Calculated properties

- single Pt adatom on β-Si3N4(10-10) with 4.5 NH2 and 4.5 NH per nm², unreacted with the surface: DFT-PBEsol (remark: the same calculation in r2SCAN+rVV10 missed its lab check; an atom lies within the surface; the program warned about an electronic state) binding energy against the free atom (positive if bound) 3.37 eV
- a single Nb adatom on bare AlN(10-10), unreacted with the surface: DFT-PBEsol (remark: the same calculation in r2SCAN+rVV10 missed its lab check; the program warned about an electronic state) binding energy against the free atom (positive if bound) 4.39 eV
- single Ti adatom supported on a MoTe2 monolayer sheet, unreacted with the surface: DFT-PBEsol (remark: the same calculation in r2SCAN+rVV10 missed its lab check) binding energy against the free atom (positive if bound) 2.38 eV
- Ag_1 on clean RuAl(110), unreacted with the surface: DFT-PBEsol (remark: the same calculation in r2SCAN+rVV10 missed its lab check) binding energy against the free atom (positive if bound) 2.79 eV
- a single Re adatom on bare MgO(100), unreacted with the surface: r²SCAN+rVV10 (remark: this method missed its lab check) binding energy against the free atom (positive if bound) 1.14 eV
- isolated Pd adatom on Ti(0001), unreacted with the surface: r²SCAN+rVV10 (remark: this method missed its lab check; the slab's magnetism may be an artefact) binding energy against the free atom (positive if bound) 4.99 eV
- a single Fe adatom on bare TiC(100), unreacted with the surface: RPBE (remark: the same calculation in r2SCAN+rVV10 missed its lab check) binding energy against the free atom (positive if bound) 2.60 eV
- Sb adatom on single-layer 1T-PtSe2, unreacted with the surface: rev-vdW-DF2 (remark: the same calculation in r2SCAN+rVV10 missed its lab check; the intact adatom is only metastable) binding energy against the free atom (positive if bound) 0.83 eV
- a single Ni adatom on bare C54-TiSi2(001), including any reaction with the surface: RPBE (remark: the same calculation in r2SCAN+rVV10 missed its lab check; may include a change of the surface itself; it reacts with the surface, and a lower structure may well be missing; the thin slab distorts; the surface is metastable, as it has a lower form) binding energy against the free atom (positive if bound) 4.70 eV
- isolated Re adatom on Ag(111), unreacted with the surface: RPBE (remark: the same calculation in r2SCAN+rVV10 missed its lab check) binding energy against the free atom (positive if bound) 1.44 eV
- single Re atom adsorbed on 4H-SiC(0001) whose top-layer Si atoms each carry one H, reactive adsorption included: DFT-PBEsol (remark: the same calculation in r2SCAN+rVV10 missed its lab check; it reacts with the surface, and a lower structure may well be missing) binding energy against the free atom (positive if bound) 4.18 eV
- one zinc atom adsorbed on a graphene sheet, unreacted with the surface: r²SCAN+rVV10 (remark: this method missed its lab check) binding energy against the free atom (positive if bound) 0.15 eV
- single Ir_ad on Mo(110) + 0.5 ML O (2×1 adlayer in 3-fold hollows), reactive adsorption included: RPBE (remark: the same calculation in r2SCAN+rVV10 missed its lab check; may include a change of the surface itself; it reacts with the surface, and a lower structure may well be missing) binding energy against the free atom (positive if bound) 5.49 eV
- single Pt adatom on θ-TaN(0001), with a full layer of NH in the places of the next N, unreacted with the surface: RPBE (remark: the same calculation in r2SCAN+rVV10 missed its lab check; another search's cluster is lower in this method; an idealized termination) binding energy against the free atom (positive if bound) 1.16 eV
- isolated Ti adatom on Rh(111), unreacted with the surface: r²SCAN+rVV10 (remark: this method missed its lab check; the slab's magnetism may be an artefact) binding energy against the free atom (positive if bound) 6.20 eV
- a single Co adatom on bare α-MoO3(010), unreacted with the surface: DFT-PBEsol (remark: the same calculation in r2SCAN+rVV10 missed its lab check; an atom lies within the surface) binding energy against the free atom (positive if bound) 5.14 eV